Calculated properties

Formula; System; Method; Remark; Nuclear quadrupole coupling constant C_Q of ⁶⁷Zn [MHz]; η_Q
InGaZnO4 (amorphous, quench rate = 270 K/ps); "Zn atom (bonded to 4 O; 3.88 Å from the defect) at an O vacancy (charge +2; the missing O was bonded to 2 In and 1 Ga; nearest metals Ga at 1.9 Å, In at 2.4 Å, In at 2.6 Å, Ga at 3.5 Å and Ga at 3.5 Å)"; DFT-r2SCAN; "such values missed their lab check; a learned potential made the glass"; -12.6; 0.84